Simulation summary

a-InGaZnO₄ obtained at a quenching rate of 270 K ps⁻¹, O atom (bonded to 1 In and 2 Ga; 2.48 Å from the defect) at interstitial H (charge -1; as a hydroxyl; nearest metals Ga at 2.5 Å, Ga at 2.6 Å, Zn at 2.6 Å, Ga at 2.8 Å and Zn at 2.9 Å); HSE06 on r2SCAN geometries (remark: such values missed their lab check; a learned potential made the glass; it may ionize in a larger cell; metals trap two of the electrons, and in HSE06 such forms are almost never as stable as charge +1); C_Q(¹⁷O): 5.18 MHz
amorphous In-Ga-Zn-O (In:Ga:Zn = 3:1:2), O atom (bonded to 4 In; 3.10 Å from the defect) at an O vacancy holding one H (charge -1; as H on metal; the missing O was bonded to 3 In and 1 Zn; nearest metals In at 1.7 Å, In at 2.1 Å, In at 2.5 Å, In at 2.7 Å and Zn at 3.7 Å); LAK on r2SCAN geometries (remark: such values missed their lab check; a learned potential made the glass; it may ionize in a larger cell; metals trap two of the electrons, and in HSE06 such forms are almost never as stable as charge +1); C_Q(¹⁷O): -1.43 MHz
amorphous In-Ga-Zn oxide (In:Ga:Zn = 1:2:1), O atom (bonded to 1 In, 2 Ga and 1 Zn at 1.85 to 2.44 Å), defect-free, quenched sample 1; r²SCAN (remark: such values missed their lab check; a learned potential made the glass; the sign means little, as η is near 1); C_Q(¹⁷O): -3.27 MHz; η (EFG): 0.95